{"formula": "m-zirconium(IV) oxide", "case": "Zr monovacancy, charge -3, spin 1/2, about C1 symmetry, nucleus: Zr with 7 O at 2.06 to 2.28 Å, 4.08 Å from the atom with the most spin", "xc": "PBEsol on HSE06 geometries", "remark": "this charge is never the stable one; the isotropic part is numerically unsure by about 3 MHz; the isotropic part lacks core polarization", "isotropic hyperfine parameter a for zirconium-91 [MHz]": -10.0}